Calculated properties

AgHg2GaTe4 (I-42m), -2.25% biaxial strain in the (001) plane
functional: revPBE0
theoretical energy band gap: 1.1 eV

LaF3 (P63/mmc, hexagonal), +2% uniaxial strain along [0001]
functional: DFT (LDA)
theoretical direct gap Eg,dir: 6.110 eV
experimental value: unstrained LaF3 (P-3c1): band gap = 9.7 eV

Ti5Al3 (Cmmm, orthorhombic)
functional: PET-OMAD-S (machine-learned potential)
isotropic shear modulus μ (Hill approximation): 47.36 GPa
modulus of elasticity (Hill average): 123.3 GPa
ν_VRH: 0.302
speed of sound (longitudinal, polycrystalline): 6.337 km s⁻¹
transverse sound velocity vt of the polycrystalline aggregate: 3.378 km s⁻¹
Debye temperature from elastic constants: 445.7 K

BiInAs2 (R3m, rhombohedral)
functional: r2SCAN+rVV10
theoretical energy band gap: 0.0 eV

KNbS2 (P-6m2, hexagonal)
functional: DFT-PBEsol
static εr: 12

tetrataenite (NiFe), +2.25% uniaxial strain along [110]
functional: vdW-DF2
density of states within about 0.2 eV of the Fermi energy: 0.695 states/eV per atom
mean Fermi speed: 4.524 10⁵ m/s
spin polarization near EF: -57.94 %
maximum atom-resolved spin moment: 2.795 Bohr magnetons
energy difference ΔE with respect to the unstrained lattice: 1.730 meV per atom
uniaxial stress (+ tensile, − compressive): 0.988 GPa
experimental value: unstrained Fe0.5Ni0.5 (alloy, Fm-3m): ordered moment = 2.54 μB (single crystal, for Fe, 300 K, disordered, neutron scattering)

Cd2WVN4 (P-6m2, hexagonal)
functional: PBEsol+DMFT
theoretical energy band gap: 0.0 eV

WMn4Al (F-43m, cubic)
functional: HSE03
remark: doubtful
lowest zone-center optical phonon frequency (negative if imaginary): -94.45 cm⁻¹

Cr3Fe7Ni2Pd2 (P4mm, tetragonal)
functional: DFT-PBEsol
remark: doubtful
volume: 11 Å³ per atom

Y3PS2 (C2/c, monoclinic)
functional: DFT-r2SCAN
volume: 22 Å³ per atom

Pb2CdS2Se (Imm2, orthorhombic)
functional: PET-MAD-S 1.6 (machine-learned potential)
volume: 25 Å³ per atom

BiAs7O12 (P1)
functional: HSE06+D3(BJ)
theoretical energy band gap: 3.6 eV